First-principles data

crystal & space group & theory & result \\
\hline
tetragonal ZrPd₉Al₂ & No. 123 & r2SCAN & optical absorption per unit volume of a small spherical particle in water between 400 and 700 nm 12 μm²/μm³; optical absorption per unit volume of a small spherical particle in water between 700 and 1350 nm 4.2 μm²/μm³ \\
triclinic YAl₆Si₁₈O₂N₃₀ & No. 1 & r2SCAN & calculated bandgap energy 0.36 eV \\
Ca3RhCu & Pmmn & r2SCAN & stiffness coefficient c44 5.1 GPa; stiffness coefficient c55 21.7 GPa; stiffness coefficient c66 33.7 GPa \\
monoclinic RbCoVF₆ & No. 15 & r2SCAN+U & E_hull 15 meV atom⁻¹; D_calc 3.68 g/cm3 \\
CePaV2O8 & C2 & r2SCAN+U & electron effective mass m* 18.00 mₑ \\
orthorhombic Rh₅Si₃ & No. 55 & r2SCAN & ε″ (interband, 0.5 eV) 54; ε″ (interband, 0.75 eV) 42; ε″ (interband, 1 eV) 31; ε″ (interband, 1.25 eV) 29; ε″ (interband, 1.5 eV) 25; ε″ (interband, 2 eV) 27 \\
rhombohedral iridium trifluoride (IrF₃) & No. 167 & r2SCAN & electron effective mass m* 3.50 mₑ \\
trigonal RbCaUCl₆ & No. 163 & HSE06 & max abs(m) in U atomic spheres 2.72 Bohr magnetons \\
tetragonal LaPdCuGa₂ & No. 119 & r2SCAN & EFG V_zz (Ga) 2.14 ×10²¹ V/m²; EFG asymmetry (Ga) 0.21; absolute value of eQV_zz/h at the gallium nucleus 8.87 MHz; max. NQR freq. (Ga) 4.47 MHz \\
triclinic Eu₈In₃ & No. 2 & r2SCAN & saturation magnetisation μ_0M_s 1.72 T; DOS spin polarization at E_F 89 % \\
MnCo5 & Cmmm & r2SCAN & resistivity × MFP, worst axis 10.6 ×10⁻¹⁶ Ω m²; transport spin polarization 57 % \\
trigonal Gd₂GeI₂ & No. 164 & r2SCAN+rVV10 & largest on-site spin moment (sphere-integrated) 7.06 Bohr magnetons \\